Simulation summary

At the MS-B86bl level, a Ta atom occupying an Ag lattice site (TaAg) in InAgSe2 [R-3m] (1 in 13) (remark: doubtful: it includes the strain energy of another functional's geometry) shows a substitution energy of -0.5 eV.
According to revPBE0, a B atom occupying a Ga lattice site (BGa) (site 2 of 7) in ordered Ga0.875Al0.125P [Cm] (7.14% B) has a calculated widest gap near the Fermi level of 2.106 eV and a calculated gap between filled and empty levels of 2.106 eV.
According to HSE06, the (100) facet of ZnCaBaP2 [Cmc2_1] (4.2 Å film) has a calculated smallest direct gap of 1.533 eV.
According to HISS, a neutral H interstitial in La2Pt4AuSn3 [P-4m2] (30-atom cell) has a density of states within about 0.4 eV of the Fermi level of 0.441 states/eV per atom.
According to r2SCAN+rVV10, a Bi atom occupying a Sn lattice site (BiSn) (next to 6 S) in SnZrS2Te2 [P3m1] (1 in 8) has a substitution energy of 0.5 eV.
According to HSE06, a neutral Ti vacancy (site 1 of 3) in Ti5C3P2 [R-3m] (40-atom cell, from the pure elements) (remark: doubtful: it includes the strain energy of another functional's geometry) has a formation energy of 8.1 eV.
At the PET-OMat-S (machine-learned potential) level, ZnZr2Y [P4mm] shows an elastic constant C44 of 47.31 GPa, a Poisson's ratio (Hill average) of 0.301, a longitudinal speed of sound in a polycrystal of 4.214 km/s, a transverse speed of sound in a polycrystal of 2.249 km/s and an elastic Debye temperature of 263.0 K.
According to PBEsol, Fe substituting for Cr in Cr2Pd9Zn [P4/mmm] (1 in 8) (remark: not the ground state) has a density of states within about 0.4 eV of the Fermi level of 1.133 states/eV per atom, a spin polarisation near the Fermi level of 34.13 % and a largest spin moment on one atom of 3.303 μB.